crystal & case & functional & remark & result \\
\hline
vacuum-separated ZrO$_{2}$ (111) slab containing 3 cation planes and constructed from the non-centrosymmetric orthorhombic structure (space group Pca2_1) & polar axis along c, 4 H$_{2}$O adsorbed on each surface and 1 H⁺ transferred from the positive to the negative surface per 46 Å² cell & HSE06 on r2SCAN+rVV10 geometries & not checked against measurements; some molecules are loosely bound and turn easily; sensitive to the arrangement of H; the k-mesh can miss a band edge & ionization potential of the positively poled surface 7.01 eV; ionization potential (IP) of the negative polar face 6.37 eV; P+ surface electron affinity 1.24 eV; P− surface electron affinity 0.60 eV; theoretical band gap (counting any surface states) 5.8 eV \\
free-standing HfO$_{2}$ slab (parent phase: monoclinic P21/c, orientation: (110), cation layers: 10) & clean slab & one-shot HSE06 on r2SCAN+rVV10 orbitals and geometries & this method missed its lab check; the k-mesh can miss a band edge & ionisation energy from the bulk band edge (mean of both faces) 6.94 eV \\